{"compound": "amorphous Si0.59C0.05N0.36 (mass density 2.618 g cm⁻³)", "method": "r2SCAN+rVV10", "remark": "a learned potential made the glass; this method failed its lab check; its conductivities tend to be low", "vibrational thermal conductivity at 100 K in the Allen–Feldman model [W m⁻¹ K⁻¹]": 0.443, "vibrational thermal conductivity at 150 K in the Allen–Feldman model [W m⁻¹ K⁻¹]": 0.660, "vibrational thermal conductivity at 200 K in the Allen–Feldman model [W m⁻¹ K⁻¹]": 0.805, "vibrational thermal conductivity at 250 K in the Allen–Feldman model [W m⁻¹ K⁻¹]": 0.902, "vibrational thermal conductivity at 400 K in the Allen–Feldman model [W m⁻¹ K⁻¹]": 1.05, "vibrational thermal conductivity at 500 K in the Allen–Feldman model [W m⁻¹ K⁻¹]": 1.10}
{"compound": "amorphous La2O3-Nb2O5-HfO2-Bi2O3 (29.1 mol% HfO2, 16.2 mol% Nb2O5 and 12 mol% Bi2O3, balance La2O3)", "method": "r2SCAN+rVV10", "remark": "a learned potential made the glass; this method failed its lab check; its conductivities tend to be low", "vibrational thermal conductivity at 600 K in the Allen–Feldman model [W m⁻¹ K⁻¹]": 0.782}
{"compound": "amorphous HfO2-TiO2-Ta2O5 (26.2 mol% TiO2 and 9.3 mol% Ta2O5, balance HfO2)", "method": "r2SCAN+rVV10", "remark": "a learned potential made the glass; this method failed its lab check; its conductivities tend to be low", "vibrational thermal conductivity at 100 K in the Allen–Feldman model [W m⁻¹ K⁻¹]": 0.390, "vibrational thermal conductivity at 150 K in the Allen–Feldman model [W m⁻¹ K⁻¹]": 0.553, "vibrational thermal conductivity at 200 K in the Allen–Feldman model [W m⁻¹ K⁻¹]": 0.680, "vibrational thermal conductivity at 250 K in the Allen–Feldman model [W m⁻¹ K⁻¹]": 0.775, "vibrational thermal conductivity at 400 K in the Allen–Feldman model [W m⁻¹ K⁻¹]": 0.932, "vibrational thermal conductivity at 500 K in the Allen–Feldman model [W m⁻¹ K⁻¹]": 0.983}
{"compound": "amorphous Al2O3-SrO-HfO2-SiO2 (32.4 mol% SrO, 10.3 mol% HfO2 and 10.3 mol% SiO2, balance Al2O3)", "method": "r2SCAN+rVV10", "remark": "a learned potential made the glass; this method failed its lab check; its conductivities tend to be low", "vibrational thermal conductivity at 600 K in the Allen–Feldman model [W m⁻¹ K⁻¹]": 1.05}
{"compound": "amorphous SiO2-Al2O3-P2O5 (16.7 mol% Al2O3 and 16.7 mol% P2O5, balance SiO2)", "method": "r2SCAN+rVV10", "remark": "a learned potential made the glass; this method failed its lab check; its conductivities tend to be low", "vibrational thermal conductivity at 100 K in the Allen–Feldman model [W m⁻¹ K⁻¹]": 0.437, "vibrational thermal conductivity at 150 K in the Allen–Feldman model [W m⁻¹ K⁻¹]": 0.602, "vibrational thermal conductivity at 200 K in the Allen–Feldman model [W m⁻¹ K⁻¹]": 0.717, "vibrational thermal conductivity at 250 K in the Allen–Feldman model [W m⁻¹ K⁻¹]": 0.801, "vibrational thermal conductivity at 400 K in the Allen–Feldman model [W m⁻¹ K⁻¹]": 0.951, "vibrational thermal conductivity at 500 K in the Allen–Feldman model [W m⁻¹ K⁻¹]": 1.01}
{"compound": "amorphous As39Ge26S35", "method": "r2SCAN+rVV10", "remark": "a learned potential made the glass; this method failed its lab check; its conductivities tend to be low", "vibrational thermal conductivity at 100 K in the Allen–Feldman model [W m⁻¹ K⁻¹]": 0.170, "vibrational thermal conductivity at 150 K in the Allen–Feldman model [W m⁻¹ K⁻¹]": 0.186, "vibrational thermal conductivity at 200 K in the Allen–Feldman model [W m⁻¹ K⁻¹]": 0.193, "vibrational thermal conductivity at 250 K in the Allen–Feldman model [W m⁻¹ K⁻¹]": 0.197, "vibrational thermal conductivity at 400 K in the Allen–Feldman model [W m⁻¹ K⁻¹]": 0.202, "vibrational thermal conductivity at 500 K in the Allen–Feldman model [W m⁻¹ K⁻¹]": 0.203}
{"compound": "amorphous TiO2-ZnO-BaO-Ta2O5 (32.5 mol% ZnO, 15.7 mol% BaO and 4.7 mol% Ta2O5, balance TiO2)", "method": "r2SCAN+rVV10", "remark": "a learned potential made the glass; this method failed its lab check; its conductivities tend to be low", "vibrational thermal conductivity at 600 K in the Allen–Feldman model [W m⁻¹ K⁻¹]": 0.908}
{"compound": "amorphous Hf0.82Mg0.1La0.08O1.86", "method": "r2SCAN+rVV10", "remark": "a learned potential made the glass; this method failed its lab check; its conductivities tend to be low", "vibrational thermal conductivity at 600 K in the Allen–Feldman model [W m⁻¹ K⁻¹]": 0.991}
{"compound": "amorphous As8S32Sb60", "method": "r2SCAN+rVV10", "remark": "a learned potential made the glass; this method failed its lab check; its conductivities tend to be low", "vibrational thermal conductivity at 100 K in the Allen–Feldman model [W m⁻¹ K⁻¹]": 0.152, "vibrational thermal conductivity at 150 K in the Allen–Feldman model [W m⁻¹ K⁻¹]": 0.162, "vibrational thermal conductivity at 200 K in the Allen–Feldman model [W m⁻¹ K⁻¹]": 0.166, "vibrational thermal conductivity at 250 K in the Allen–Feldman model [W m⁻¹ K⁻¹]": 0.168, "vibrational thermal conductivity at 400 K in the Allen–Feldman model [W m⁻¹ K⁻¹]": 0.171, "vibrational thermal conductivity at 500 K in the Allen–Feldman model [W m⁻¹ K⁻¹]": 0.171}
{"compound": "amorphous Si46Al31Mg23 oxide", "method": "r2SCAN+rVV10", "remark": "a learned potential made the glass; this method failed its lab check; its conductivities tend to be low", "vibrational thermal conductivity at 600 K in the Allen–Feldman model [W m⁻¹ K⁻¹]": 1.27}
{"compound": "amorphous Ge25Sb40Te35", "method": "r2SCAN+rVV10", "remark": "a learned potential made the glass; this method failed its lab check; its conductivities tend to be low", "vibrational thermal conductivity at 100 K in the Allen–Feldman model [W m⁻¹ K⁻¹]": 0.145, "vibrational thermal conductivity at 150 K in the Allen–Feldman model [W m⁻¹ K⁻¹]": 0.151, "vibrational thermal conductivity at 200 K in the Allen–Feldman model [W m⁻¹ K⁻¹]": 0.153, "vibrational thermal conductivity at 250 K in the Allen–Feldman model [W m⁻¹ K⁻¹]": 0.154, "vibrational thermal conductivity at 400 K in the Allen–Feldman model [W m⁻¹ K⁻¹]": 0.155, "vibrational thermal conductivity at 500 K in the Allen–Feldman model [W m⁻¹ K⁻¹]": 0.155}
{"compound": "amorphous P8Se92", "method": "r2SCAN+rVV10", "remark": "a learned potential made the glass; this method failed its lab check; its conductivities tend to be low", "vibrational thermal conductivity at 600 K in the Allen–Feldman model [W m⁻¹ K⁻¹]": 0.133}
{"compound": "amorphous Al0.7Si0.3OxNy (N/(N+O) = 0.25)", "method": "r2SCAN+rVV10", "remark": "a learned potential made the glass; this method failed its lab check; its conductivities tend to be low", "vibrational thermal conductivity at 600 K in the Allen–Feldman model [W m⁻¹ K⁻¹]": 1.63}
{"compound": "amorphous Al53Y24Hf23 oxide", "method": "r2SCAN+rVV10", "remark": "a learned potential made the glass; this method failed its lab check; its conductivities tend to be low", "vibrational thermal conductivity at 100 K in the Allen–Feldman model [W m⁻¹ K⁻¹]": 0.402, "vibrational thermal conductivity at 150 K in the Allen–Feldman model [W m⁻¹ K⁻¹]": 0.586, "vibrational thermal conductivity at 200 K in the Allen–Feldman model [W m⁻¹ K⁻¹]": 0.728, "vibrational thermal conductivity at 250 K in the Allen–Feldman model [W m⁻¹ K⁻¹]": 0.833, "vibrational thermal conductivity at 400 K in the Allen–Feldman model [W m⁻¹ K⁻¹]": 1.01, "vibrational thermal conductivity at 500 K in the Allen–Feldman model [W m⁻¹ K⁻¹]": 1.06}
{"compound": "amorphous Ge16P6Se67Si11", "method": "r2SCAN+rVV10", "remark": "a learned potential made the glass; this method failed its lab check; its conductivities tend to be low", "vibrational thermal conductivity at 100 K in the Allen–Feldman model [W m⁻¹ K⁻¹]": 0.115, "vibrational thermal conductivity at 150 K in the Allen–Feldman model [W m⁻¹ K⁻¹]": 0.122, "vibrational thermal conductivity at 200 K in the Allen–Feldman model [W m⁻¹ K⁻¹]": 0.126, "vibrational thermal conductivity at 250 K in the Allen–Feldman model [W m⁻¹ K⁻¹]": 0.128, "vibrational thermal conductivity at 400 K in the Allen–Feldman model [W m⁻¹ K⁻¹]": 0.131, "vibrational thermal conductivity at 500 K in the Allen–Feldman model [W m⁻¹ K⁻¹]": 0.131}
{"compound": "amorphous B49H30N21 at 2.651 g/cm³", "method": "r2SCAN+rVV10", "remark": "a learned potential made the glass; the glass is under strong stress; this method failed its lab check; its conductivities tend to be low", "vibrational thermal conductivity at 600 K in the Allen–Feldman model [W m⁻¹ K⁻¹]": 2.56}
{"compound": "amorphous Si93N7 at 2.479 g/cm³", "method": "r2SCAN+rVV10", "remark": "a learned potential made the glass; this method failed its lab check; its conductivities tend to be low", "vibrational thermal conductivity at 600 K in the Allen–Feldman model [W m⁻¹ K⁻¹]": 0.845}
{"compound": "amorphous Ta2O5-Nb2O5-GeO2 (26.3 mol% Nb2O5 and 24.6 mol% GeO2, balance Ta2O5)", "method": "r2SCAN+rVV10", "remark": "a learned potential made the glass; this method failed its lab check; its conductivities tend to be low", "vibrational thermal conductivity at 600 K in the Allen–Feldman model [W m⁻¹ K⁻¹]": 0.830}
{"compound": "amorphous Sn52Ga24Zn24 oxide", "method": "r2SCAN+rVV10", "remark": "a learned potential made the glass; this method failed its lab check; its conductivities tend to be low", "vibrational thermal conductivity at 600 K in the Allen–Feldman model [W m⁻¹ K⁻¹]": 0.928}
{"compound": "amorphous Al0.82Si0.12Hf0.06OxNy (N/(N+O) = 0.5)", "method": "r2SCAN+rVV10", "remark": "a learned potential made the glass; this method failed its lab check; its conductivities tend to be low", "vibrational thermal conductivity at 100 K in the Allen–Feldman model [W m⁻¹ K⁻¹]": 0.469, "vibrational thermal conductivity at 150 K in the Allen–Feldman model [W m⁻¹ K⁻¹]": 0.768, "vibrational thermal conductivity at 200 K in the Allen–Feldman model [W m⁻¹ K⁻¹]": 1.00, "vibrational thermal conductivity at 250 K in the Allen–Feldman model [W m⁻¹ K⁻¹]": 1.17, "vibrational thermal conductivity at 400 K in the Allen–Feldman model [W m⁻¹ K⁻¹]": 1.47, "vibrational thermal conductivity at 500 K in the Allen–Feldman model [W m⁻¹ K⁻¹]": 1.56}
{"compound": "amorphous Si0.92Mg0.08OxNy (N/(N+O) = 0.17)", "method": "r2SCAN+rVV10", "remark": "a learned potential made the glass; this method failed its lab check; its conductivities tend to be low", "vibrational thermal conductivity at 100 K in the Allen–Feldman model [W m⁻¹ K⁻¹]": 0.439, "vibrational thermal conductivity at 150 K in the Allen–Feldman model [W m⁻¹ K⁻¹]": 0.640, "vibrational thermal conductivity at 200 K in the Allen–Feldman model [W m⁻¹ K⁻¹]": 0.784, "vibrational thermal conductivity at 250 K in the Allen–Feldman model [W m⁻¹ K⁻¹]": 0.891, "vibrational thermal conductivity at 400 K in the Allen–Feldman model [W m⁻¹ K⁻¹]": 1.08, "vibrational thermal conductivity at 500 K in the Allen–Feldman model [W m⁻¹ K⁻¹]": 1.15}
{"compound": "amorphous B0.78C0.13H0.09 (mass density 2.095 g cm⁻³)", "method": "r2SCAN+rVV10", "remark": "a learned potential made the glass; this method failed its lab check; its conductivities tend to be low", "vibrational thermal conductivity at 100 K in the Allen–Feldman model [W m⁻¹ K⁻¹]": 0.406, "vibrational thermal conductivity at 150 K in the Allen–Feldman model [W m⁻¹ K⁻¹]": 0.696, "vibrational thermal conductivity at 200 K in the Allen–Feldman model [W m⁻¹ K⁻¹]": 0.951, "vibrational thermal conductivity at 250 K in the Allen–Feldman model [W m⁻¹ K⁻¹]": 1.16, "vibrational thermal conductivity at 400 K in the Allen–Feldman model [W m⁻¹ K⁻¹]": 1.53, "vibrational thermal conductivity at 500 K in the Allen–Feldman model [W m⁻¹ K⁻¹]": 1.66}
{"compound": "amorphous Ge34Sb15Te51", "method": "r2SCAN+rVV10", "remark": "a learned potential made the glass; this method failed its lab check; its conductivities tend to be low", "vibrational thermal conductivity at 600 K in the Allen–Feldman model [W m⁻¹ K⁻¹]": 0.165}
{"compound": "amorphous SiO2-Al2O3-P2O5 (22.1 mol% Al2O3 and 15.9 mol% P2O5, balance SiO2)", "method": "r2SCAN+rVV10", "remark": "a learned potential made the glass; this method failed its lab check; its conductivities tend to be low", "vibrational thermal conductivity at 600 K in the Allen–Feldman model [W m⁻¹ K⁻¹]": 1.07}